First-principles data

Crystal & Space group & System & Theory & Remark & Result \\
\hline
Sn$_{2}$Ge$_{2}$P$_{2}$IBr & - & free-standing 2D crystal, ε$_{biax}$ = +1.5% in plane & HSE06 & doubtful & E$_{vac}$ − E$_{CBM}$ 4.11 eV \\
BaCuTiO$_{4}$ & No. 107 & at 8 GPa & PBE & - & V/N 12.5 A^3/atom \\
Si$_{3}$C$_{5}$ & No. 215 & (001) plane strained biaxially by -0.75% & SevenNet-l3i5 (machine-learned potential) & - & lowest zone-center optical phonon frequency (negative if imaginary) 363.6 cm-1 \\
TiTaNbC3 & I4mm & +1.6% biaxial strain in the (001) plane & LDA & - & electronic density of states near the Fermi level (within about 0.2 eV) 0.329 states/eV per atom; E$_{strain}$ 12.36 meV per atom; avg. in-plane stress (+ = tension) 11.57 GPa \\
ZrTiI$_{8}$ & No. 5 & (100) plane strained biaxially by -1.5% & SevenNet-l3i5+D3(BJ) (machine-learned potential) & - & V/N 36.7 A^3/atom \\
InAlSb$_{2}$ & No. 156 & +1% biaxial (0001) strain at constant perpendicular cell length & RPBE & - & E$_{strain}$ 2.021 meV per atom; avg. in-plane stress (+ = tension) 0.903 GPa \\
SnGeSSe & - & free-standing 2D crystal, uniaxial strain of +1% parallel to the shortest primitive vector & WC & - & VBM depth below vacuum 4.72 eV \\
K2Ge2Se5 & C2/c & - & LDA & - & average electron effective mass 0.36 m0 \\
CuInSnO4 & Pmc21 & - & PBE & doubtful: it includes the strain energy of another functional's geometry & heat of formation -1.11 eV atom⁻¹ \\
GaB$_{5}$P$_{3}$As$_{3}$ & No. 156 & +1.5% axial strain in the [0001] direction & WC & - & electronic density of states near the Fermi level (within about 0.4 eV) 0.193 states/eV per atom \\
SnSiO$_{4}$ & No. 150 & - & r²SCAN & - & average electron effective mass 0.53 m0 \\
NbS$_{2}$ & - & free-standing 2D crystal & rSCAN & - & calculated E$_{g}$ 0.00 eV \\